| Compound | System | Theory | Remark | Result |
|---|---|---|---|---|
| otherwise bare Si(001)-(2×1) | reaction GeH3* → GeH2* + H* (decomposition of an adsorbed fragment; the group's H moves to a surface Si atom that is three or more bonds from its site, and its Ge atom bonds to a surface Si atom that is two bonds from its site) at the two atoms of one dimer (Si-GeH3 and Si-H), 2.36 nm² supercell | r2SCAN+rVV10 | its electronic state is in doubt | zero-point correction to the activation barrier -0.09 eV |
| α-cristobalite SiO2(101) at a hydroxyl coverage of 4.9 nm⁻² (one OH per silanol Si) | reaction O-H* + BMe3 → O-BMe2* + CH4 (first ligand exchange), cell area 1.63 nm² | r2SCAN+rVV10 | - | zero-point correction to the activation barrier (from the adsorbed state) -0.06 eV; zero-point correction to the transition-state energy (relative to the separated reactants) -0.02 eV; zero-point correction to the adsorption energy before reaction 0.04 eV; zero-point correction to the reaction energy (from the separated reactants to the separated products) 0.00 eV |
| otherwise H-saturated Si(001)(2×1) containing rebonded SB steps | reaction AsH3(g) → AsH2* + H* (dissociative adsorption) at two neighbouring rebonded atoms at a step's foot (bare Ge and bare Ge), 4.73 nm² supercell | r2SCAN+rVV10 | - | zero-point correction to the activation barrier (from the adsorbed state) -0.08 eV; zero-point correction to the transition-state energy (relative to the separated reactants) -0.02 eV; zero-point correction to the adsorption energy before reaction 0.06 eV; zero-point correction to the reaction energy (from the separated reactants to the product) 0.05 eV |